- c-BN, substitutional Si impurity at the B site next to a N vacancy (Si_B–V_N), charge 0, spin 1, about C3v symmetry, nucleus: B with 3 N at 1.54 to 1.56 Å and 1 Si at 2.18 Å, 2.18 Å from the atom with the most spin, mean of 3 alike: PBEsol on HSE06 geometries isotropic ¹¹B hyperfine coupling a 71.7 MHz, axial ¹¹B hyperfine coupling b (A∥ = a + 2b) 12.4 MHz, quadrupole coupling eQVzz/h of ¹¹B 0.43 MHz, net spin on the atom (in its Voronoi cell) 0.335 electrons